DFT results

When the (0 0 1) surface plane of MoPt2-type VNi$_{2}$ (3.8-Å-thick slab) is calculated with PBEsol, the surface energy is 3.10 J/m^2.

We ran PET-OMAD-S (machine-learned potential) on the (0 1 0) surface plane of PbZnS$_{2}$ (Cm) (7.5-Å-thick slab) (remark: doubtful: the cells may differ in a second way, such as a distortion that only some of them made, so their differences needn't come from the stated change) and found that its surface energy is -0.02 J/m^2.